Computed values

Calculations on CaCdCu (space group No. 129) with r2SCAN+rVV10 (remark: doubtful: it includes the strain energy of another functional's geometry) yield an energy of formation of -0.12 eV per atom. Calculations on Ba₄N₂HCl (space group No. 166) with optPBE-vdW yield an energy of formation of -1.12 eV per atom. With MS0, we obtain for Be₂HgZn₃Te₆ (space group No. 156) (remark: doubtful: it includes the strain energy of another functional's geometry) an energy of formation of -0.37 eV per atom. With PET-OMat-S (machine-learned potential), we obtain for NbWMo₂Si₈ (space group No. 123) an energy of formation of -0.44 eV per atom. Calculations on Cd₂Mn₅Te₇ (space group No. 160) with MACE-MPA-0 (machine-learned potential) (remark: not the ground state) yield an energy of formation of -0.24 eV per atom. With optB88-vdW, we obtain for Sr₄PbTe₅ (space group No. 87) (remark: doubtful: it includes the strain energy of another functional's geometry) an energy of formation of -1.66 eV per atom. With DFT (r2SCAN), we obtain for In2AlGaTeSe3 (space group Cm) an energy of formation of -0.60 eV per atom. With PET-OMAD-S+D3(BJ) (machine-learned potential), we obtain for In₂CS (space group No. 115) an energy of formation of 0.17 eV per atom.